DFT results

MgZn₂S₃ (space group P31m); PET-OMAD-S+D3(BJ) (machine-learned potential); directionally averaged lattice thermal conductivity κ_L at 300 K: 12.35 W m-1 K-1; phonon thermal conductivity perpendicular to the c-axis at 300 K: 12.58 W m-1 K-1; κ_L,c(300 K): 11.90 W m-1 K-1; isotopically pure lattice thermal conductivity κ_pure at 300 K, averaged over x, y and z: 12.79 W m-1 K-1
ordered AlSb₀.₅As₀.₅ (space group P4̄m2), periodic 4/4 multilayer; PBEsol; directionally averaged lattice thermal conductivity κ_L at 300 K: 22.87 W m-1 K-1; phonon thermal conductivity perpendicular to the c-axis at 300 K: 26.80 W m-1 K-1; κ_L,c(300 K): 15.01 W m-1 K-1; isotopically pure lattice thermal conductivity κ_pure at 300 K, averaged over x, y and z: 23.10 W m-1 K-1
ordered Hf₀.₅Ti₀.₅SiO₄ (space group C222); r²SCAN (remark: doubtful: two programs disagree under PBEsol); directionally averaged lattice thermal conductivity κ_L at 300 K: 6.333 W m-1 K-1; isotopically pure lattice thermal conductivity κ_pure at 300 K, averaged over x, y and z: 6.344 W m-1 K-1
GaSb-I; PBEsol; directionally averaged lattice thermal conductivity κ_L at 300 K: 30.44 W m-1 K-1; isotopically pure lattice thermal conductivity κ_pure at 300 K, averaged over x, y and z: 31.25 W m-1 K-1; vs lab value: thermal conductivity 0.33 W/(cm K) (cubic, 300 K)
zinc-blende BeS (space group F-43m); PBEsol; directionally averaged lattice thermal conductivity κ_L at 300 K: 180.6 W m-1 K-1; isotopically pure lattice thermal conductivity κ_pure at 300 K, averaged over x, y and z: 199.6 W m-1 K-1
antifluorite Na₂O; PET-MAD-S 1.6+D3(BJ) (machine-learned potential); directionally averaged lattice thermal conductivity κ_L at 300 K: 11.20 W m-1 K-1; isotopically pure lattice thermal conductivity κ_pure at 300 K, averaged over x, y and z: 11.21 W m-1 K-1
CuAu-ordered Al₀.₅Ga₀.₅N; PET-OMat-S (machine-learned potential); directionally averaged lattice thermal conductivity κ_L at 300 K: 120.9 W m-1 K-1; phonon thermal conductivity perpendicular to the c-axis at 300 K: 131.3 W m-1 K-1; κ_L,c(300 K): 100.1 W m-1 K-1; isotopically pure lattice thermal conductivity κ_pure at 300 K, averaged over x, y and z: 128.9 W m-1 K-1
B3 BeSe; PBEsol; directionally averaged lattice thermal conductivity κ_L at 300 K: 110.6 W m-1 K-1; isotopically pure lattice thermal conductivity κ_pure at 300 K, averaged over x, y and z: 266.8 W m-1 K-1